First-principles data

La16Al13 (P-62m), along: 0 0 1 by GGA-PBEsol -> ideal tensile strength (ITS) 6.04 GPa, critical tensile strain ε_c at peak stress 16 %